Simulation summary

reaction MoCp2Cl2* + BH2* → MoCp2Cl* + BH2Cl* on Mo(110) | rev-vdW-DF2 (remark: the barrier may be far too high, as the path may not begin at the reactant's lowest pose) | length of the breaking Mo-Cl bond in the transition state 2.59 Å | d(Cl–B) at the transition state for the incipient bond 2.69 Å | ν_imag of the transition state (magnitude, slab frozen) 121 1/cm | net Bader charge of the adsorbate at the transition state -1.95 e | ΔZPE‡ (forward) 0.04 eV
surface reaction Mo(NH₃)Cl₃(ads) → Mo(NH₃)Cl₂(ads) + Cl(ads) on the Mo/N-terminated (001) plane of β-Mo₂N | rev-vdW-DF2 | length of the breaking Mo-Cl bond in the transition state 3.42 Å | ν_imag of the transition state (magnitude, slab frozen) 40 1/cm | net Bader charge of the adsorbate at the transition state -0.90 e | ΔZPE‡ (forward) -0.01 eV
reaction MoO2Cl2* + H* → MoO2Cl* + HCl* on Si-terminated tetragonal MoSi2(112) precovered with 7.3 H per nm², slab area 1.24 × 10⁻¹⁴ cm² per cell | rev-vdW-DF2 (remark: the barrier may be far too high, as the path may not begin at the reactant's lowest pose; the surface itself rearranges; the layer rearranges into a higher form than its reference, and a lower one may exist) | length of the breaking Mo-Cl bond in the transition state 3.19 Å | d(Cl–H) at the transition state for the incipient bond 1.34 Å | ν_imag of the transition state (magnitude, slab frozen) 84 1/cm | net Bader charge of the adsorbate at the transition state -2.43 e | ΔZPE‡ (forward) -0.06 eV
MoOCl₄* + SiI₃* → MoOCl₃* + SiClI₃* on Mo₃Si(110) (Si termination) | rev-vdW-DF2 | length of the breaking Mo-Cl bond in the transition state 2.73 Å | d(Cl–Si) at the transition state for the incipient bond 2.71 Å | ν_imag of the transition state (magnitude, slab frozen) 147 1/cm | net Bader charge of the adsorbate at the transition state -2.80 e | ΔZPE‡ (forward) -0.03 eV